DFT results

| compound | case | method | remark | transition level above valence band of amorphous Si3N4 (0/-1) [eV] |
|---|---|---|---|---|
| interstitial C atom in the vicinity of the SiO2/Si3N4 interface | 1.3 Å into the amorphous SiO2 from interface 2, bonded to 1 N + 1 O + 1 Si at charge +2, bonded to 1 O + 2 Si at charge -2 | TASK | one site in one model; the defect moves or rebonds away from this site; the same calculation in HSE06 missed its lab check | 2.03 |